Computed values

Calculations on rutile TiO2 with 2 Ti replaced by Al and 1 oxygen vacancy in a supercell of 16 formula units (lowest in energy of the configurations sampled, (001) film fully strained on RuO2, Cm structure, undistorted rutile axes a ≤ b, monodomain at 0 K with strain held fixed) with DFT-PBEsol (remark: the same calculation in r2SCAN+rVV10 missed its lab check; the rutile cell can't hold a distortion that may lower it; functionals disagree on whether it's polar; the cell is polar, so this may be a frozen ferroelectric's response; r2SCAN+rVV10 missed a lab check of how strain shifts anatase's soft mode; undoped rutile TiO2 comes out much too soft) yield an induced polarization along the film normal at E = 1 MV/cm (softer bias polarity) of 23.31 μC/cm² and a stored energy density at an out-of-plane field of 1 MV/cm in the softer direction of 6.45 J/cm³.
Calculations on perovskite SrTiO3:Zr (1 Zr_Ti per 4 f.u.) (single-domain (001) thin film, 0% in-plane biaxial strain, P1 structure, pseudocubic notation with a ≤ b, 0 K, strain held fixed) with DFT-PBEsol (remark: the same calculation in r2SCAN+rVV10 missed its lab check; for one orientation of the dopants; the cell is polar, so this may be a frozen ferroelectric's response; r2SCAN+rVV10 missed a lab check of how strain shifts anatase's soft mode; omits the quantum motion that keeps real SrTiO3 non-polar) yield an induced polarization along the film normal at E = 1 MV/cm (softer bias polarity) of 4.91 μC/cm² and a stored energy density at an out-of-plane field of 1 MV/cm in the softer direction of 2.57 J/cm³.
Calculations on perovskite-type CaTiO3 ((001) film at -3% biaxial strain, space group Pm, pseudocubic axes a ≤ b, single domain at 0 K and fixed strain) with r2SCAN+rVV10 with PBEsol's Born charges and ε∞ (remark: this method missed its lab check; the cell is polar, so this may be a frozen ferroelectric's response; r2SCAN+rVV10 missed a lab check of how strain shifts anatase's soft mode; r2SCAN+rVV10 overestimates undoped CaTiO3's permittivity) yield an induced polarization along the film normal at E = 1 MV/cm (softer bias polarity) of 4.21 μC/cm² and a stored energy density at an out-of-plane field of 1 MV/cm in the softer direction of 2.21 J/cm³.
Calculations on perovskite KTaO3 ((001) film at -1% biaxial strain, space group P4mm, pseudocubic axes a ≤ b, single domain at 0 K and fixed strain) with r2SCAN+rVV10 with PBEsol's Born charges and ε∞ (remark: this method missed its lab check; functionals disagree on how polar it is; seems to include a switch that may be irreversible; the cell is polar, so this may be a frozen ferroelectric's response; r2SCAN+rVV10 missed a lab check of how strain shifts anatase's soft mode; the soft mode is very sensitive to the pseudopotentials) yield an induced polarization along the film normal at E = 1 MV/cm (softer bias polarity) of 30.47 μC/cm² and a stored energy density at an out-of-plane field of 1 MV/cm in the softer direction of 3.82 J/cm³.